BiSbTe3, neutral v_Te center (next to 2 Bi and 1 Sb) in a sheet, 20-atom cell
functional: HSE
calculated gap between filled and empty levels: 0.713 eV

trigonal ordered MoSe0.5Te1.5 (space group P3m1), Cl_Te center (site 1 of 3), 1 in 12
functional: optB88-vdW
calculated gap between filled and empty levels: 0.000 eV

YPtBi (space group F-43m)
functional: GGA-PBE
calculated gap between filled and empty levels: 0.000 eV

rhombohedral ordered In0.5Ga0.5Se (space group R3m), Hg_In center, 1 in 7
functional: vdW-DF-C09
calculated gap between filled and empty levels: 0.000 eV

monoclinic Ge3Si2Sn (space group Cm)
functional: GGA-PBE
calculated gap between filled and empty levels: 0.000 eV

Sn2PtSe6 (space group P-3m1), Al substituting for Sn, 1 in 8
functional: PBE+D3(BJ)
calculated gap between filled and empty levels: 0.000 eV

trigonal ordered GaTe0.25Se0.75 (space group P3m1), Si_Ga center (site 1 of 4), 25% Si
functional: DFT-LDA
calculated gap between filled and empty levels: 0.000 eV

trigonal ordered Ga0.25In0.75N (space group P3m1), C_N center (site 3 of 4), 25% C
functional: GGA-PBEsol
calculated gap between filled and empty levels: 0.000 eV

rhombohedral MgN2Si (space group R3m), C_N center (4-fold site), 12.5% C
functional: HSEsol
calculated gap between filled and empty levels: 0.000 eV
net spin moment of the cell: 0.998 μB
largest spin moment on one atom: 0.395 μB

rhombohedral ordered WS1.5Te0.5 (space group R3m), Cl_S center (site 3 of 3), 16.7% Cl
functional: DFT-LDA
calculated gap between filled and empty levels: 0.000 eV

NbAs (space group I41md), Ta substituting for Nb, 1 in 18
functional: GGA-PBE
calculated gap between filled and empty levels: 0.062 eV

orthorhombic HfPdSi (space group Pnma), Zr_Hf center, 25% Zr
functional: r²SCAN
calculated gap between filled and empty levels: 0.000 eV

rhombohedral C2TlV (space group R3m), neutral Tl_i center, 28-atom cell
functional: WC
calculated gap between filled and empty levels: 0.000 eV

TlGaPAs (space group Pmm2), Si substituting for Ga, 12.5% Si
functional: WC
calculated gap between filled and empty levels: 0.000 eV

hexagonal CsHgSb (space group P63/mmc)
functional: HSEsol
calculated gap between filled and empty levels: 0.048 eV

hexagonal AgAsBa (space group P63/mmc), Cd_Ag center, 1 in 8
functional: GGA-PBE
calculated gap between filled and empty levels: 0.000 eV

trigonal Se, Sb_Se center, 1 in 27
functional: GGA-PBEsol
calculated gap between filled and empty levels: 0.000 eV

epsilon-InSe, Pb_In center (site 2 of 2), 1 in 16
functional: vdW-DF-C09
remark: doubtful: the moment doesn't fit the electron count, so bands are partly filled on this k-mesh
calculated gap between filled and empty levels: 0.000 eV

rhombohedral ordered AlP0.6As0.4 (space group R3m), Sn_As center (site 1 of 2), 1 in 8
functional: DFT-LDA
remark: doubtful: the moment doesn't fit the electron count, so bands are partly filled on this k-mesh
calculated gap between filled and empty levels: 0.000 eV

antifluorite Mg2Ge (space group Fm-3m), neutral B interstitial, 24-atom cell
functional: B3LYP
calculated gap between filled and empty levels: 0.000 eV

orthorhombic ordered Hf0.5Zr0.5O2 (space group Cmmm), La_Zr center, 1 in 4
functional: GGA-PBE
calculated gap between filled and empty levels: 0.000 eV

orthorhombic BC2N (space group P2221), S_N center, 25% S
functional: LDA (VWN)
calculated gap between filled and empty levels: 0.000 eV

Sn2GeSeTe2 (space group P3m1), neutral Sn vacancy (next to 6 Te), 24-atom cell
functional: GGA-PBEsol
calculated gap between filled and empty levels: 0.000 eV

Si2GeSn (space group R3m)
functional: GGA-PBEsol
calculated gap between filled and empty levels: 0.000 eV

In3Ga2AlN6 (space group P3m1), O substituting for N (site 5 of 6), 1 in 24
functional: GGA-PBEsol
calculated gap between filled and empty levels: 0.000 eV

B1 HLi, Mn_Li center, 1 in 27
functional: PBEsol0
calculated gap between filled and empty levels: 2.982 eV

tetragonal Cu3GaIn2Se6 (space group P-4m2), neutral In_Cu center (site 2 of 2), 24-atom cell
functional: DFT-LDA
calculated gap between filled and empty levels: 0.000 eV

monoclinic Mo2Se7TeW2 (space group Pm), neutral v_Mo center (next to 5 Se and 1 Te), 24-atom cell
functional: PBE0
calculated gap between filled and empty levels: 0.711 eV

chalcopyrite As2MgSn (space group I-42d), Ga_Mg center, 25% Ga
functional: GGA-PBE
calculated gap between filled and empty levels: 0.000 eV

trigonal AlAs3GaIn (space group P3m1)
functional: GGA-PBE
calculated gap between filled and empty levels: 0.034 eV

PbBi2ZrO6 (space group R3), neutral Bi vacancy (site 2 of 2), 30-atom cell
functional: WC
calculated gap between filled and empty levels: 0.000 eV

tetragonal AsGa3Sb2 (space group I-4m2), Sn_As center, 1 in 5
functional: DFT-LDA
calculated gap between filled and empty levels: 0.000 eV